Calculated properties

We ran DFT-LDA on Ge2STe2Se (Cm) (remark: doubtful: it includes the strain energy of another functional's geometry) and found that its mixing energy relative to Ge2SSe3 and Ge2STe3 in the Cm structure is 7.516 meV atom⁻¹.